DFT results

When Ir5Ga3 (space group Cmmm) is calculated with BLYP, the DOS near E_F (about ±0.2 eV) is 0.697 states/eV per atom.

We ran BEEF-vdW on La4ZnAg2Ga (space group R-3m) (ordering with R-3m symmetry, 50% of pairs unlike) and found that its DOS near E_F (about ±0.4 eV) is 1.045 states/eV per atom.